Crystal	System	Method	Remark	Reaction energy with the products still adsorbed, referenced to the separated reactants [eV]
a-InGaZnO4 slab with 6.9 surface OH per nm²	reaction Ru(EtCp)2 → Ru(EtCp)* + EtCp* (Ru(EtCp)2 = bis(ethylcyclopentadienyl)ruthenium), A = 1.16 nm² per cell	HSE06-D3(BJ)//r2SCAN+rVV10	not checked against measurements; one patch of a glass that a learned potential made; the slab has a lower form	0.67